Simulation summary

| Compound | Space group | Case | Functional | Result | expt. |
|---|---|---|---|---|---|
| Li-Ir-Pd compound Li₃IrPd₂ | P3̄m1, No. 164 | - | DFT-PBEsol | phonon-limited resistivity at 300 K along the best direction 3.76 μΩ cm; ratio of the highest to the lowest resistivity by direction 39.98; phonon-limited resistivity at 77 K by Ziman's formula 0.94 μΩ cm; rise of the phonon-limited resistivity with temperature at 300 K 0.36 % per K; Drude lifetime of the electrons at 300 K 22.2 fs; plasma energy in PBEsol 6.29 eV | - |
| barium lanthanum tantalum oxide Ba₂LaTaO₆ | R3̄, No. 148 | - | DFT-HSE06 | volume 16.1 Å³ per atom | - |
| Mg-Hg compound MgHg₂ | I4/mmm, No. 139 | - | r²SCAN with the coupling to phonons | Sommerfeld coefficient γ in r2SCAN 3.04 mJ/(mol K²) | - |
| radium palladium oxide RaPdO₂ | Cmcm, No. 63 | temperature: 300 | DFT-r2SCAN | share of the heat-carrying phonons' scattering that is by four-phonon collisions at 300 K by the Boltzmann equation in r2SCAN 6 %; free path beyond which half of the heat is carried at 300 K by the Boltzmann equation in r2SCAN 16.2 nm | - |
| BaHg2O2 | Cmcm | - | r²SCAN+rVV10 | net magnetic moment 0.00 μB per atom | - |
| KThP3O10 | P212121 | - | DFT-r2SCAN | formation energy -2.83 eV per atom | - |
| Ba-Ca-Pt compound BaCaPt | Pnma, No. 62 | - | DFT-r2SCAN | net magnetic moment 0.00 μB per atom | - |
| Ba-Nb-Pd compound Ba₅Nb₂Pd₄ | P4/mmm, No. 123 | wavelength: 633, thickness: 10 | DFT-PBEsol | yellowness b* 6; chroma C* 6; share of sunlight that a flat surface absorbs 40 %; transmittance of daylight through a film 10 nm thick 36 %; width of the hyperbolic range of photon energy 0.00 eV; contrast of the reflectance between polarisations at 633 nm 6 points | - |
| LuScIr | Pnma | - | DFT-r2SCAN | net magnetic moment 0.00 μB per atom | - |
| Tl3SeI | Cmcm | - | DFT-HSE06 | theoretical band gap 0.59 eV | - |
| barium lead tin oxide BaPbSnO₃ | P2₁/m, No. 11 | - | DFT-r2SCAN | mean electron effective mass 0.41 electron masses | - |
| NaMgF₃ (sodium magnesium trifluoride) | P4/mbm, No. 127 | - | DFT-r2SCAN | density 3.06 g/cm³; energy above competing phases 20 meV/atom; cohesive energy 4.58 eV/atom | NaMgF3 (neighborite, Pnma): density 3.058 g/cm³ (X-ray density) |
| potassium copper selenide KCuSe | P6₃/mmc, No. 194 | - | DFT-r2SCAN | static permittivity behind the polarons 9.5 | - |
| BaSbO₂Cl | Cmcm, No. 63 | - | DFT-r2SCAN | density 5.15 g/cm³; energy above competing phases -57 meV/atom; cohesive energy 4.64 eV/atom | - |
| Cs2AuH | P4/mmm | - | DFT-HSE06 | theoretical band gap 1.71 eV | - |
| Na₂CeO₃ (sodium cerate) | C2/m, No. 12 | - | r²SCAN+rVV10 | net magnetic moment 0.00 μB per atom | - |